| crystal | system | functional | lowest Ge–OH Wiberg bond index | largest Ge–O(hydroxo) Wiberg bond index |
|---|---|---|---|---|
| [Ge(OH)3]⁻ anion in water | trigonal-pyramidal shape, multiplicity 1 | ωB97M-V/SMD//B3LYP-D4 with no outer waters | 0.65 | 0.68 |